{"compound": "BaPO3", "space_group": "P21/c", "method": "PBE", "formation energy [eV/atom]": -2.7}